Relaxed structures from a DFT study of these cases:
- a 2-atom Sb cluster on bare Ge(100), with buckled dimers (p(2×2))
- a single Sb adatom on bare Ge(100), with buckled dimers (p(2×2))
- a 3-atom Sb cluster on bare Ge(100), with buckled dimers (p(2×2))
- a 4-atom Sb cluster on bare Ge(100), with buckled dimers (p(2×2))
- a 5-atom Sb cluster on bare Ge(100), with buckled dimers (p(2×2))
- a 6-atom Sb cluster on bare Ge(100), with buckled dimers (p(2×2))

They can include metastable forms and reference structures, such as a clean host or a free molecule. Learned potentials proposed many of the starting structures, and made any amorphous part.

A slab (Ge56H16Sb, net moment 1 μB), relaxed in r2SCAN+rVV10 with the first 32 atoms held:
73
Lattice="11.3135 0 0 0 11.3135 0 0 0 28.2" pbc="T T F"
H 3.683 0.842 2.007
H 9.322 0.855 2
H 4.815 1.974 2.007
H 10.459 1.992 2
H 0.855 3.665 2
H 6.499 3.683 2.007
H 1.992 4.802 2
H 7.63 4.815 2.007
H 3.665 6.512 2
H 9.34 6.499 2.007
H 4.802 7.648 2
H 10.472 7.63 2.007
H 0.842 9.34 2.007
H 6.512 9.322 2
H 1.974 10.472 2.007
H 7.648 10.459 2
Ge 2.828 0 2.938
Ge 8.485 0 2.938
Ge 0 2.828 2.938
Ge 5.657 2.828 2.938
Ge 2.828 5.657 2.938
Ge 8.485 5.657 2.938
Ge 0 8.485 2.938
Ge 5.657 8.485 2.938
Ge 1.414 1.414 4.352
Ge 7.071 1.414 4.352
Ge 4.243 4.242 4.352
Ge 9.899 4.242 4.352
Ge 1.414 7.071 4.352
Ge 7.071 7.071 4.352
Ge 4.243 9.899 4.352
Ge 9.899 9.899 4.352
Ge 2.822 2.858 5.75
Ge 8.515 2.801 5.757
Ge 0.01 5.646 5.755
Ge 5.627 5.676 5.772
Ge 2.864 8.444 5.766
Ge 8.444 8.529 5.767
Ge 0.001 11.294 5.753
Ge 5.671 11.303 5.757
Ge 4.241 1.424 7.101
Ge 7.064 4.222 7.1
Ge 9.895 7.097 7.094
Ge 1.422 9.856 7.114
Ge 9.905 1.371 7.205
Ge 1.445 4.273 7.212
Ge 4.233 7.059 7.29
Ge 7.044 9.928 7.266
Ge 8.353 5.781 8.445
Ge 2.809 0.016 8.47
Ge 5.656 2.833 8.511
Ge 0.009 8.45 8.523
Ge 0.07 2.767 8.565
Ge 5.631 8.516 8.726
Ge 8.514 11.309 8.715
Ge 2.794 5.659 8.765
Ge 9.896 4.314 9.724
Ge 1.537 1.452 10.063
Ge 7.076 1.492 10.105
Ge 4.22 4.099 10.054
Ge 1.371 7.18 10.15
Ge 7.178 7.161 10.096
Ge 9.854 9.737 10.068
Ge 4.056 9.885 10.061
Ge 0.672 10.619 10.835
Ge 4.884 0.719 10.889
Ge 7.909 3.576 11.183
Ge 6.069 5.258 11.193
Ge 10.564 6.309 11.174
Ge 3.214 2.44 11.664
Ge 8.842 8.112 11.712
Ge 2.358 8.946 11.681
Sb 10.241 3.928 12.377

A slab (Ge56H16Sb), relaxed in PBEsol with the first 32 atoms held:
73
Lattice="11.3135 0 0 0 11.3135 0 0 0 28.2" pbc="T T F"
H 3.683 0.842 2.007
H 9.322 0.855 2
H 4.815 1.974 2.007
H 10.459 1.992 2
H 0.855 3.665 2
H 6.499 3.683 2.007
H 1.992 4.802 2
H 7.63 4.815 2.007
H 3.665 6.512 2
H 9.34 6.499 2.007
H 4.802 7.648 2
H 10.472 7.63 2.007
H 0.842 9.34 2.007
H 6.512 9.322 2
H 1.974 10.472 2.007
H 7.648 10.459 2
Ge 2.828 0 2.938
Ge 8.485 0 2.938
Ge 0 2.828 2.938
Ge 5.657 2.828 2.938
Ge 2.828 5.657 2.938
Ge 8.485 5.657 2.938
Ge 0 8.485 2.938
Ge 5.657 8.485 2.938
Ge 1.414 1.414 4.352
Ge 7.071 1.414 4.352
Ge 4.243 4.242 4.352
Ge 9.899 4.242 4.352
Ge 1.414 7.071 4.352
Ge 7.071 7.071 4.352
Ge 4.243 9.899 4.352
Ge 9.899 9.899 4.352
Ge 8.51 2.808 5.764
Ge 2.832 2.853 5.753
Ge 0 5.652 5.756
Ge 5.624 5.678 5.772
Ge 2.859 8.45 5.772
Ge 8.449 8.522 5.774
Ge 0 11.296 5.758
Ge 5.666 11.311 5.76
Ge 4.235 1.418 7.13
Ge 7.051 4.223 7.114
Ge 9.892 7.089 7.124
Ge 1.415 9.859 7.135
Ge 9.902 1.374 7.209
Ge 1.449 4.275 7.195
Ge 4.234 7.061 7.288
Ge 7.046 9.934 7.259
Ge 2.797 0.019 8.503
Ge 5.676 2.822 8.544
Ge 8.342 5.754 8.489
Ge 0.001 8.451 8.544
Ge 0.099 2.756 8.554
Ge 5.624 8.533 8.714
Ge 8.514 11.303 8.713
Ge 2.775 5.676 8.753
Ge 10.004 4.37 9.719
Ge 4.176 4.098 10.043
Ge 1.534 1.467 10.099
Ge 7.083 1.464 10.125
Ge 7.186 7.221 10.108
Ge 9.846 9.74 10.082
Ge 4.043 9.866 10.08
Ge 1.388 7.202 10.169
Ge 4.859 0.721 10.836
Ge 0.686 10.606 10.814
Ge 6.119 5.216 10.979
Ge 7.947 3.578 11.11
Ge 10.581 6.344 11.18
Ge 3.224 2.443 11.697
Ge 2.358 8.955 11.723
Ge 8.856 8.132 11.751
Sb 10.226 3.952 12.381

A slab (Ge56H16Sb), relaxed in rev-vdW-DF2 with the first 32 atoms held:
73
Lattice="11.3135 0 0 0 11.3135 0 0 0 28.2" pbc="T T F"
H 3.683 0.842 2.007
H 9.322 0.855 2
H 4.815 1.974 2.007
H 10.459 1.992 2
H 0.855 3.665 2
H 6.499 3.683 2.007
H 1.992 4.802 2
H 7.63 4.815 2.007
H 3.665 6.512 2
H 9.34 6.499 2.007
H 4.802 7.648 2
H 10.472 7.63 2.007
H 0.842 9.34 2.007
H 6.512 9.322 2
H 1.974 10.472 2.007
H 7.648 10.459 2
Ge 2.828 0 2.938
Ge 8.485 0 2.938
Ge 0 2.828 2.938
Ge 5.657 2.828 2.938
Ge 2.828 5.657 2.938
Ge 8.485 5.657 2.938
Ge 0 8.485 2.938
Ge 5.657 8.485 2.938
Ge 1.414 1.414 4.352
Ge 7.071 1.414 4.352
Ge 4.243 4.242 4.352
Ge 9.899 4.242 4.352
Ge 1.414 7.071 4.352
Ge 7.071 7.071 4.352
Ge 4.243 9.899 4.352
Ge 9.899 9.899 4.352
Ge 8.514 2.801 5.79
Ge 2.825 2.857 5.793
Ge 0.006 5.651 5.794
Ge 5.626 5.676 5.813
Ge 2.862 8.447 5.807
Ge 8.447 8.527 5.813
Ge 0.002 11.293 5.791
Ge 5.664 11.308 5.801
Ge 4.233 1.424 7.193
Ge 7.045 4.191 7.167
Ge 9.877 7.072 7.183
Ge 1.405 9.848 7.197
Ge 9.908 1.375 7.265
Ge 1.459 4.291 7.274
Ge 7.042 9.931 7.334
Ge 4.238 7.068 7.356
Ge 2.787 0.012 8.591
Ge 8.306 5.764 8.555
Ge 11.311 8.432 8.642
Ge 0.075 2.781 8.669
Ge 5.63 2.833 8.652
Ge 8.512 0.015 8.825
Ge 2.825 5.648 8.891
Ge 5.661 8.499 8.86
Ge 9.958 4.396 9.854
Ge 1.561 1.519 10.215
Ge 4.365 4.235 10.237
Ge 9.809 9.71 10.195
Ge 4.078 9.904 10.195
Ge 7.141 1.557 10.277
Ge 7.092 7.033 10.276
Ge 1.405 7.192 10.287
Ge 4.906 0.794 11.049
Ge 0.699 10.619 10.986
Ge 7.871 3.734 11.389
Ge 10.595 6.332 11.404
Ge 3.238 2.539 11.868
Ge 5.956 5.378 11.896
Ge 8.789 8.102 11.924
Ge 2.409 8.947 11.887
Sb 10.287 3.873 12.525

A slab (Ge56H16Sb2), relaxed in r2SCAN+rVV10 with the first 32 atoms held:
74
Lattice="11.3135 0 0 0 11.3135 0 0 0 28.2" pbc="T T F"
H 3.683 0.842 2.007
H 9.322 0.855 2
H 4.815 1.974 2.007
H 10.459 1.992 2
H 0.855 3.665 2
H 6.499 3.683 2.007
H 1.992 4.802 2
H 7.63 4.815 2.007
H 3.665 6.512 2
H 9.34 6.499 2.007
H 4.802 7.648 2
H 10.472 7.63 2.007
H 0.842 9.34 2.007
H 6.512 9.322 2
H 1.974 10.472 2.007
H 7.648 10.459 2
Ge 2.828 0 2.938
Ge 8.485 0 2.938
Ge 0 2.828 2.938
Ge 5.657 2.828 2.938
Ge 2.828 5.657 2.938
Ge 8.485 5.657 2.938
Ge 0 8.485 2.938
Ge 5.657 8.485 2.938
Ge 1.414 1.414 4.352
Ge 7.071 1.414 4.352
Ge 4.243 4.242 4.352
Ge 9.899 4.242 4.352
Ge 1.414 7.071 4.352
Ge 7.071 7.071 4.352
Ge 4.243 9.899 4.352
Ge 9.899 9.899 4.352
Ge 11.304 0.027 5.755
Ge 8.525 2.791 5.77
Ge 2.788 2.856 5.764
Ge 0.004 5.649 5.767
Ge 5.665 5.655 5.769
Ge 2.871 8.445 5.761
Ge 8.433 8.527 5.76
Ge 5.656 11.309 5.77
Ge 4.22 1.432 7.109
Ge 7.105 4.221 7.117
Ge 9.856 7.084 7.081
Ge 1.439 9.907 7.061
Ge 4.275 7.049 7.248
Ge 9.921 1.402 7.267
Ge 1.389 4.242 7.251
Ge 7.044 9.921 7.26
Ge 11.294 8.53 8.401
Ge 5.652 2.828 8.503
Ge 8.522 5.637 8.522
Ge 2.834 11.28 8.514
Ge 8.482 0.001 8.715
Ge 2.845 5.633 8.676
Ge 5.677 8.46 8.728
Ge 0.002 2.826 8.75
Ge 1.378 7.188 9.861
Ge 9.826 9.718 10.041
Ge 1.578 1.447 10.086
Ge 7.115 1.554 10.077
Ge 4.197 4.099 10.084
Ge 9.773 4.21 10.116
Ge 7.257 7.113 10.08
Ge 4.139 9.841 10.101
Ge 6.353 4.978 10.836
Ge 0.624 10.636 10.821
Ge 4.984 0.683 10.877
Ge 10.763 6.284 11.063
Ge 2.269 8.826 11.479
Ge 3.277 2.385 11.697
Ge 8.037 3.275 11.677
Ge 8.953 8.049 11.711
Sb 0.832 6.584 13.401
Sb 0.282 5.838 15.743

A slab (Ge56H16Sb2), relaxed in r2SCAN+rVV10 with the first 32 atoms held:
74
Lattice="11.3135 0 0 0 11.3135 0 0 0 28.2" pbc="T T F"
H 3.683 0.842 2.007
H 9.322 0.855 2
H 4.815 1.974 2.007
H 10.459 1.992 2
H 0.855 3.665 2
H 6.499 3.683 2.007
H 1.992 4.802 2
H 7.63 4.815 2.007
H 3.665 6.512 2
H 9.34 6.499 2.007
H 4.802 7.648 2
H 10.472 7.63 2.007
H 0.842 9.34 2.007
H 6.512 9.322 2
H 1.974 10.472 2.007
H 7.648 10.459 2
Ge 2.828 0 2.938
Ge 8.485 0 2.938
Ge 0 2.828 2.938
Ge 5.657 2.828 2.938
Ge 2.828 5.657 2.938
Ge 8.485 5.657 2.938
Ge 0 8.485 2.938
Ge 5.657 8.485 2.938
Ge 1.414 1.414 4.352
Ge 7.071 1.414 4.352
Ge 4.243 4.242 4.352
Ge 9.899 4.242 4.352
Ge 1.414 7.071 4.352
Ge 7.071 7.071 4.352
Ge 4.243 9.899 4.352
Ge 9.899 9.899 4.352
Ge 11.306 0.003 5.756
Ge 8.51 2.794 5.757
Ge 2.798 2.867 5.761
Ge 0.023 5.649 5.76
Ge 5.634 5.664 5.76
Ge 2.859 8.446 5.761
Ge 8.46 8.519 5.757
Ge 5.664 11.309 5.756
Ge 4.235 1.436 7.095
Ge 7.061 4.211 7.085
Ge 9.909 7.101 7.085
Ge 1.421 9.877 7.095
Ge 9.915 1.397 7.238
Ge 7.055 9.916 7.238
Ge 1.425 4.27 7.263
Ge 4.232 7.043 7.263
Ge 8.485 5.656 8.394
Ge 2.828 -0.001 8.465
Ge 5.627 2.844 8.507
Ge 0.028 8.468 8.505
Ge 8.485 0 8.704
Ge 0.027 2.802 8.677
Ge 5.63 8.511 8.677
Ge 2.828 5.657 8.783
Ge 9.852 4.313 9.904
Ge 7.118 7.001 9.904
Ge 1.58 1.453 10.062
Ge 7.021 1.467 10.068
Ge 4.223 4.074 10.113
Ge 1.434 7.24 10.113
Ge 9.951 9.845 10.067
Ge 4.077 9.862 10.061
Ge 4.87 0.697 10.892
Ge 0.788 10.617 10.89
Ge 7.968 3.454 11.147
Ge 9.004 7.859 11.147
Ge 6.172 5.169 11.16
Ge 10.8 6.144 11.161
Ge 3.219 2.419 11.721
Ge 2.438 8.895 11.72
Sb 7.461 4.658 13.483
Sb 9.508 6.655 13.483

A slab (Ge56H16Sb2), relaxed in r2SCAN+rVV10 with the first 32 atoms held:
74
Lattice="11.3135 0 0 0 11.3135 0 0 0 28.2" pbc="T T F"
H 3.683 0.842 2.007
H 9.322 0.855 2
H 4.815 1.974 2.007
H 10.459 1.992 2
H 0.855 3.665 2
H 6.499 3.683 2.007
H 1.992 4.802 2
H 7.63 4.815 2.007
H 3.665 6.512 2
H 9.34 6.499 2.007
H 4.802 7.648 2
H 10.472 7.63 2.007
H 0.842 9.34 2.007
H 6.512 9.322 2
H 1.974 10.472 2.007
H 7.648 10.459 2
Ge 2.828 0 2.938
Ge 8.485 0 2.938
Ge 0 2.828 2.938
Ge 5.657 2.828 2.938
Ge 2.828 5.657 2.938
Ge 8.485 5.657 2.938
Ge 0 8.485 2.938
Ge 5.657 8.485 2.938
Ge 1.414 1.414 4.352
Ge 7.071 1.414 4.352
Ge 4.243 4.242 4.352
Ge 9.899 4.242 4.352
Ge 1.414 7.071 4.352
Ge 7.071 7.071 4.352
Ge 4.243 9.899 4.352
Ge 9.899 9.899 4.352
Ge 11.299 0.03 5.749
Ge 8.527 2.789 5.764
Ge 2.784 2.86 5.759
Ge 0.009 5.644 5.76
Ge 5.66 5.66 5.762
Ge 2.873 8.443 5.757
Ge 8.434 8.526 5.755
Ge 5.663 11.302 5.762
Ge 4.221 1.427 7.093
Ge 7.106 4.226 7.106
Ge 9.863 7.083 7.073
Ge 1.437 9.908 7.051
Ge 4.273 7.047 7.249
Ge 9.92 1.404 7.269
Ge 1.389 4.242 7.255
Ge 7.046 9.918 7.262
Ge 11.292 8.532 8.389
Ge 5.651 2.828 8.478
Ge 8.525 5.636 8.505
Ge 2.834 11.283 8.491
Ge 8.482 0.001 8.711
Ge -0.001 2.829 8.749
Ge 2.845 5.631 8.677
Ge 5.679 8.454 8.723
Ge 1.367 7.19 9.857
Ge 9.84 9.724 10.04
Ge 1.576 1.435 10.073
Ge 7.102 1.559 10.059
Ge 4.21 4.094 10.073
Ge 9.769 4.222 10.115
Ge 7.252 7.092 10.074
Ge 4.138 9.849 10.086
Ge 6.364 4.957 10.834
Ge 0.642 10.622 10.814
Ge 4.971 0.694 10.869
Ge 10.747 6.297 11.058
Ge 2.284 8.823 11.474
Ge 3.269 2.386 11.69
Ge 8.037 3.262 11.674
Ge 8.937 8.059 11.709
Sb 0.801 6.647 13.388
Sb 0.299 5.895 15.743

A slab (Ge56H16Sb2), relaxed in r2SCAN+rVV10 with the first 32 atoms held:
74
Lattice="11.3135 0 0 0 11.3135 0 0 0 28.2" pbc="T T F"
H 3.683 0.842 2.007
H 9.322 0.855 2
H 4.815 1.974 2.007
H 10.459 1.992 2
H 0.855 3.665 2
H 6.499 3.683 2.007
H 1.992 4.802 2
H 7.63 4.815 2.007
H 3.665 6.512 2
H 9.34 6.499 2.007
H 4.802 7.648 2
H 10.472 7.63 2.007
H 0.842 9.34 2.007
H 6.512 9.322 2
H 1.974 10.472 2.007
H 7.648 10.459 2
Ge 2.828 0 2.938
Ge 8.485 0 2.938
Ge 0 2.828 2.938
Ge 5.657 2.828 2.938
Ge 2.828 5.657 2.938
Ge 8.485 5.657 2.938
Ge 0 8.485 2.938
Ge 5.657 8.485 2.938
Ge 1.414 1.414 4.352
Ge 7.071 1.414 4.352
Ge 4.243 4.242 4.352
Ge 9.899 4.242 4.352
Ge 1.414 7.071 4.352
Ge 7.071 7.071 4.352
Ge 4.243 9.899 4.352
Ge 9.899 9.899 4.352
Ge 0.034 5.642 5.75
Ge 5.659 0.007 5.764
Ge 11.301 0.005 5.763
Ge 8.526 2.776 5.754
Ge 2.791 2.87 5.766
Ge 5.644 5.666 5.76
Ge 2.856 8.442 5.76
Ge 8.444 8.528 5.757
Ge 9.911 7.092 7.049
Ge 4.227 1.453 7.113
Ge 7.081 4.201 7.069
Ge 1.424 9.877 7.098
Ge 7.049 9.931 7.248
Ge 9.918 1.389 7.262
Ge 1.407 4.263 7.272
Ge 4.239 7.046 7.253
Ge 8.534 5.629 8.376
Ge 5.634 2.877 8.516
Ge 11.275 8.491 8.499
Ge 2.828 11.307 8.479
Ge 8.451 0.027 8.725
Ge 0.002 2.825 8.712
Ge 5.627 8.506 8.671
Ge 2.832 5.657 8.757
Ge 7.185 7.014 9.828
Ge 9.72 4.181 10.035
Ge 1.564 1.448 10.06
Ge 7.094 1.602 10.078
Ge 4.231 4.123 10.135
Ge 1.437 7.239 10.077
Ge 9.85 9.807 10.095
Ge 4.095 9.87 10.075
Ge 4.958 0.713 10.834
Ge 10.63 6.29 10.81
Ge 0.7 10.631 10.876
Ge 6.315 5.106 11.084
Ge 8.818 7.923 11.438
Ge 3.264 2.379 11.68
Ge 8.064 3.283 11.715
Ge 2.39 8.928 11.694
Sb 6.804 6.553 13.36
Sb 6.535 6.202 15.845

A slab (Ge56H16Sb2), relaxed in PBEsol with the first 32 atoms held:
74
Lattice="11.3135 0 0 0 11.3135 0 0 0 28.2" pbc="T T F"
H 3.683 0.842 2.007
H 9.322 0.855 2
H 4.815 1.974 2.007
H 10.459 1.992 2
H 0.855 3.665 2
H 6.499 3.683 2.007
H 1.992 4.802 2
H 7.63 4.815 2.007
H 3.665 6.512 2
H 9.34 6.499 2.007
H 4.802 7.648 2
H 10.472 7.63 2.007
H 0.842 9.34 2.007
H 6.512 9.322 2
H 1.974 10.472 2.007
H 7.648 10.459 2
Ge 2.828 0 2.938
Ge 8.485 0 2.938
Ge 0 2.828 2.938
Ge 5.657 2.828 2.938
Ge 2.828 5.657 2.938
Ge 8.485 5.657 2.938
Ge 0 8.485 2.938
Ge 5.657 8.485 2.938
Ge 1.414 1.414 4.352
Ge 7.071 1.414 4.352
Ge 4.243 4.242 4.352
Ge 9.899 4.242 4.352
Ge 1.414 7.071 4.352
Ge 7.071 7.071 4.352
Ge 4.243 9.899 4.352
Ge 9.899 9.899 4.352
Ge 11.304 0.004 5.757
Ge 8.505 2.798 5.765
Ge 2.798 2.867 5.766
Ge 0.022 5.648 5.764
Ge 5.636 5.661 5.768
Ge 2.858 8.447 5.765
Ge 8.463 8.515 5.763
Ge 5.663 11.312 5.76
Ge 4.237 1.439 7.11
Ge 7.059 4.211 7.114
Ge 9.911 7.095 7.102
Ge 1.413 9.874 7.102
Ge 9.912 1.397 7.24
Ge 7.058 9.919 7.241
Ge 1.429 4.275 7.269
Ge 4.231 7.042 7.269
Ge 8.488 5.657 8.434
Ge 5.631 2.836 8.546
Ge 0.022 8.468 8.521
Ge 2.823 11.308 8.475
Ge 0.035 2.795 8.677
Ge 5.623 8.521 8.678
Ge 8.489 11.31 8.71
Ge 2.828 5.661 8.798
Ge 9.87 4.302 9.927
Ge 7.106 7.015 9.924
Ge 7.025 1.449 10.103
Ge 1.598 1.474 10.078
Ge 4.208 4.068 10.141
Ge 1.446 7.257 10.127
Ge 4.065 9.855 10.073
Ge 9.971 9.859 10.077
Ge 4.848 0.705 10.891
Ge 0.828 10.624 10.888
Ge 7.964 3.458 11.155
Ge 6.158 5.178 11.181
Ge 10.813 6.146 11.174
Ge 9.01 7.866 11.15
Ge 3.216 2.421 11.764
Ge 2.447 8.898 11.755
Sb 7.477 4.671 13.491
Sb 9.509 6.659 13.488

A slab (Ge56H16Sb2), relaxed in rev-vdW-DF2 with the first 32 atoms held:
74
Lattice="11.3135 0 0 0 11.3135 0 0 0 28.2" pbc="T T F"
H 3.683 0.842 2.007
H 9.322 0.855 2
H 4.815 1.974 2.007
H 10.459 1.992 2
H 0.855 3.665 2
H 6.499 3.683 2.007
H 1.992 4.802 2
H 7.63 4.815 2.007
H 3.665 6.512 2
H 9.34 6.499 2.007
H 4.802 7.648 2
H 10.472 7.63 2.007
H 0.842 9.34 2.007
H 6.512 9.322 2
H 1.974 10.472 2.007
H 7.648 10.459 2
Ge 2.828 0 2.938
Ge 8.485 0 2.938
Ge 0 2.828 2.938
Ge 5.657 2.828 2.938
Ge 2.828 5.657 2.938
Ge 8.485 5.657 2.938
Ge 0 8.485 2.938
Ge 5.657 8.485 2.938
Ge 1.414 1.414 4.352
Ge 7.071 1.414 4.352
Ge 4.243 4.242 4.352
Ge 9.899 4.242 4.352
Ge 1.414 7.071 4.352
Ge 7.071 7.071 4.352
Ge 4.243 9.899 4.352
Ge 9.899 9.899 4.352
Ge 11.308 0.002 5.788
Ge 8.505 2.798 5.795
Ge 2.8 2.864 5.799
Ge 0.02 5.652 5.794
Ge 5.637 5.661 5.794
Ge 2.857 8.449 5.799
Ge 8.465 8.515 5.795
Ge 5.662 11.312 5.788
Ge 4.238 1.432 7.171
Ge 7.055 4.212 7.169
Ge 9.915 7.1 7.168
Ge 1.419 9.88 7.171
Ge 9.916 1.396 7.295
Ge 1.424 4.274 7.322
Ge 4.233 7.039 7.322
Ge 7.054 9.917 7.295
Ge 8.485 5.657 8.515
Ge 2.828 -0.001 8.582
Ge 5.626 2.838 8.628
Ge 0.03 8.474 8.627
Ge 8.485 0 8.788
Ge 0.031 2.797 8.762
Ge 5.626 8.517 8.762
Ge 2.828 5.657 8.873
Ge 9.86 4.298 10.041
Ge 7.111 7.015 10.041
Ge 1.584 1.472 10.2
Ge 7.027 1.452 10.208
Ge 4.074 9.843 10.2
Ge 9.944 9.861 10.207
Ge 4.194 4.063 10.252
Ge 1.463 7.251 10.251
Ge 4.864 0.69 11.071
Ge 0.794 10.624 11.071
Ge 7.983 3.435 11.329
Ge 6.156 5.17 11.314
Ge 10.815 6.143 11.315
Ge 8.988 7.879 11.329
Ge 3.19 2.441 11.933
Ge 2.467 8.873 11.933
Sb 7.451 4.662 13.678
Sb 9.519 6.652 13.678

A slab (Ge56H16Sb2), relaxed in PBEsol with the first 32 atoms held:
74
Lattice="11.3135 0 0 0 11.3135 0 0 0 28.2" pbc="T T F"
H 3.683 0.842 2.007
H 9.322 0.855 2
H 4.815 1.974 2.007
H 10.459 1.992 2
H 0.855 3.665 2
H 6.499 3.683 2.007
H 1.992 4.802 2
H 7.63 4.815 2.007
H 3.665 6.512 2
H 9.34 6.499 2.007
H 4.802 7.648 2
H 10.472 7.63 2.007
H 0.842 9.34 2.007
H 6.512 9.322 2
H 1.974 10.472 2.007
H 7.648 10.459 2
Ge 2.828 0 2.938
Ge 8.485 0 2.938
Ge 0 2.828 2.938
Ge 5.657 2.828 2.938
Ge 2.828 5.657 2.938
Ge 8.485 5.657 2.938
Ge 0 8.485 2.938
Ge 5.657 8.485 2.938
Ge 1.414 1.414 4.352
Ge 7.071 1.414 4.352
Ge 4.243 4.242 4.352
Ge 9.899 4.242 4.352
Ge 1.414 7.071 4.352
Ge 7.071 7.071 4.352
Ge 4.243 9.899 4.352
Ge 9.899 9.899 4.352
Ge 0.036 5.639 5.749
Ge 5.651 0.011 5.776
Ge 8.528 2.774 5.762
Ge 2.789 2.877 5.771
Ge 5.644 5.657 5.764
Ge 2.861 8.438 5.768
Ge 8.444 8.533 5.762
Ge 11.304 11.309 5.77
Ge 9.875 7.05 7.049
Ge 4.173 1.421 7.135
Ge 7.036 4.154 7.084
Ge 1.382 9.824 7.117
Ge 9.932 1.392 7.266
Ge 1.417 4.279 7.279
Ge 4.255 7.048 7.26
Ge 7.056 9.945 7.256
Ge 8.491 5.59 8.379
Ge 11.226 8.427 8.536
Ge 2.772 11.261 8.514
Ge 5.594 2.831 8.566
Ge 8.469 0.039 8.735
Ge 0.013 2.841 8.711
Ge 5.639 8.52 8.677
Ge 2.852 5.671 8.77
Ge 7.229 7.066 9.846
Ge 9.769 4.247 10.017
Ge 1.595 1.519 10.094
Ge 7.193 1.659 10.128
Ge 1.534 7.299 10.118
Ge 9.891 9.834 10.097
Ge 4.144 9.925 10.077
Ge 4.24 4.144 10.174
Ge 5.026 0.789 10.81
Ge 10.699 6.374 10.774
Ge 0.761 10.679 10.847
Ge 6.367 5.119 11.053
Ge 8.868 7.957 11.479
Ge 3.304 2.399 11.725
Ge 2.453 9.008 11.73
Ge 8.148 3.366 11.751
Sb 7.027 6.427 13.382
Sb 6.757 6.039 15.868

A slab (Ge56H16Sb2), relaxed in rev-vdW-DF2 with the first 32 atoms held:
74
Lattice="11.3135 0 0 0 11.3135 0 0 0 28.2" pbc="T T F"
H 3.683 0.842 2.007
H 9.322 0.855 2
H 4.815 1.974 2.007
H 10.459 1.992 2
H 0.855 3.665 2
H 6.499 3.683 2.007
H 1.992 4.802 2
H 7.63 4.815 2.007
H 3.665 6.512 2
H 9.34 6.499 2.007
H 4.802 7.648 2
H 10.472 7.63 2.007
H 0.842 9.34 2.007
H 6.512 9.322 2
H 1.974 10.472 2.007
H 7.648 10.459 2
Ge 2.828 0 2.938
Ge 8.485 0 2.938
Ge 0 2.828 2.938
Ge 5.657 2.828 2.938
Ge 2.828 5.657 2.938
Ge 8.485 5.657 2.938
Ge 0 8.485 2.938
Ge 5.657 8.485 2.938
Ge 1.414 1.414 4.352
Ge 7.071 1.414 4.352
Ge 4.243 4.242 4.352
Ge 9.899 4.242 4.352
Ge 1.414 7.071 4.352
Ge 7.071 7.071 4.352
Ge 4.243 9.899 4.352
Ge 9.899 9.899 4.352
Ge 5.66 0.004 5.787
Ge 11.31 0.001 5.797
Ge 8.515 2.792 5.796
Ge 2.793 2.865 5.798
Ge 0.013 5.653 5.788
Ge 5.647 5.665 5.799
Ge 2.865 8.44 5.802
Ge 8.447 8.521 5.791
Ge 4.244 1.452 7.172
Ge 7.089 4.227 7.171
Ge 9.896 7.096 7.153
Ge 1.438 9.883 7.178
Ge 9.913 1.391 7.309
Ge 1.402 4.27 7.313
Ge 4.252 7.044 7.33
Ge 7.039 9.92 7.291
Ge 2.843 0.015 8.585
Ge 5.629 2.875 8.612
Ge 8.487 5.685 8.558
Ge 11.292 8.504 8.613
Ge 0.014 2.812 8.779
Ge 2.821 5.644 8.833
Ge 5.654 8.501 8.782
Ge 8.485 11.288 8.779
Ge 7.021 1.45 10.148
Ge 9.817 4.247 10.15
Ge 7.191 7.09 10.11
Ge 1.559 1.45 10.192
Ge 4.194 4.102 10.24
Ge 1.447 7.223 10.206
Ge 9.803 9.745 10.245
Ge 4.065 9.815 10.197
Ge 4.864 0.67 11.022
Ge 10.588 6.402 11.028
Ge 0.674 10.604 11
Ge 6.121 5.245 11.341
Ge 7.849 3.411 11.439
Ge 3.205 2.426 11.896
Ge 8.781 8.025 11.856
Ge 2.39 8.891 11.881
Sb 6.557 5.665 13.973
Sb 8.129 3.485 14.086

A slab (Ge56H16Sb3, net moment 1 μB), relaxed in r2SCAN+rVV10 with the first 32 atoms held:
75
Lattice="11.3135 0 0 0 11.3135 0 0 0 28.2" pbc="T T F"
H 3.683 0.842 2.007
H 9.322 0.855 2
H 4.815 1.974 2.007
H 10.459 1.992 2
H 0.855 3.665 2
H 6.499 3.683 2.007
H 1.992 4.802 2
H 7.63 4.815 2.007
H 3.665 6.512 2
H 9.34 6.499 2.007
H 4.802 7.648 2
H 10.472 7.63 2.007
H 0.842 9.34 2.007
H 6.512 9.322 2
H 1.974 10.472 2.007
H 7.648 10.459 2
Ge 2.828 0 2.938
Ge 8.485 0 2.938
Ge 0 2.828 2.938
Ge 5.657 2.828 2.938
Ge 2.828 5.657 2.938
Ge 8.485 5.657 2.938
Ge 0 8.485 2.938
Ge 5.657 8.485 2.938
Ge 1.414 1.414 4.352
Ge 7.071 1.414 4.352
Ge 4.243 4.242 4.352
Ge 9.899 4.242 4.352
Ge 1.414 7.071 4.352
Ge 7.071 7.071 4.352
Ge 4.243 9.899 4.352
Ge 9.899 9.899 4.352
Ge 8.459 8.509 5.75
Ge 5.659 0.004 5.764
Ge 11.311 -0.001 5.762
Ge 8.511 2.8 5.751
Ge 2.798 2.869 5.763
Ge 0.037 5.637 5.76
Ge 5.624 5.674 5.763
Ge 2.857 8.444 5.761
Ge 4.23 1.452 7.116
Ge 7.064 4.224 7.074
Ge 9.914 7.084 7.067
Ge 1.427 9.867 7.109
Ge 9.925 1.414 7.223
Ge 7.044 9.897 7.22
Ge 1.441 4.272 7.28
Ge 4.209 7.038 7.274
Ge 8.499 5.644 8.386
Ge 5.624 2.897 8.515
Ge 0.025 8.437 8.499
Ge 2.83 11.31 8.49
Ge 8.485 11.31 8.63
Ge 0.03 2.815 8.682
Ge 5.619 8.493 8.669
Ge 2.825 5.66 8.835
Ge 9.854 4.304 9.928
Ge 7.145 7.013 9.882
Ge 7.031 1.448 9.979
Ge 9.943 9.866 9.98
Ge 1.59 1.479 10.078
Ge 4.072 9.831 10.078
Ge 4.288 4.133 10.19
Ge 1.355 7.196 10.167
Ge 4.905 0.667 10.859
Ge 0.76 10.643 10.867
Ge 7.997 3.341 11.184
Ge 8.958 7.976 11.172
Ge 6.309 5.183 11.269
Ge 10.674 6.169 11.28
Ge 3.278 2.399 11.718
Ge 2.381 8.904 11.71
Sb 7.071 5.663 13.82
Sb 8.435 8.147 13.778
Sb 9.967 5.726 13.867
